Calculated properties

Q: What does N12 give for AgCuIn2Te3S (Cm, no. 8)?
A: The energy of mixing from AgCuIn2S4 and AgCuIn2Te4 in the I-42m structure is 19.96 meV/atom.